crystal  symmetry  theory  result
Mo$_{4}$Mn$_{2}$Al$_{3}$C$_{3}$  C2/c, No. 15  r²SCAN  Mo 4d contribution to N(E$_{F}$) in states per eV per Mo atom 0.90; Mn 3d contribution to N(E$_{F}$) in states per eV per Mn atom 0.57; Al 3p contribution to N(E$_{F}$) in states per eV per Al atom 0.14; C 2p contribution to N(E$_{F}$) in states per eV per C atom 0.10
Y$_{5}$Al$_{3}$  I4/mcm, No. 140  r²SCAN  ΔE$_{f}$ -0.4 eV per atom
Sr$_{2}$PdAlO$_{6}$  I4/m, No. 87  r²SCAN  nearest-neighbour Al–O distance 1.89 Å; nearest-neighbour Pd–O distance 1.97 Å; nearest-neighbour Sr–O distance 2.60 Å
NiPt2Cu2  C2/m  r²SCAN  slope of ln(magnetic moment) vs. ln(volume) 1.01; K 206 GPa